Simulation summary

| crystal | space group | system | theory | interatomic distance of the Ru-Ru neighbours stretched most by the load at 0% strain in shear [angstrom] | interatomic distance of the Ru-Ru neighbours stretched most by the load at 1.4% strain in shear [angstrom] | interatomic distance of the Ru-Ru neighbours stretched most by the load at 3.5% strain in shear [angstrom] | interatomic distance of the Ru-Ru neighbours stretched most by the load at 7% strain in shear [angstrom] |
|---|---|---|---|---|---|---|---|
| Ru | P63/mmc, hexagonal | fully relaxed (11-22)[-1-123] shear deformation | r2SCAN | 2.641 | 2.655 | 2.679 | 2.724 |